First-principles data

- I-4 Ni3P(110) on F-43m SiGe(110): r2SCAN+rVV10 with HSE06 band edges (remark: this method failed a lab check: a barrier's change between two metals on one substrate) electron Schottky barrier 0.75 eV, hole Schottky barrier 0.26 eV
- TiSi2 on top of Si(111), with interfacial Te: r2SCAN with HSE06 band edges (remark: this method failed its lab check) electron Schottky barrier 0.38 eV, hole Schottky barrier 0.74 eV
- Au(001) on an YVO4(100) substrate: r2SCAN+rVV10 with HSE06 band edges electron Schottky barrier 0.65 eV
- film of amorphous MgSrO2 on WSe2 monolayer: r2SCAN with hybrid band edges (remark: a learned potential made the glass; this method failed its lab check) electron tunneling barrier 2.59 eV, hole tunneling barrier 0.567 eV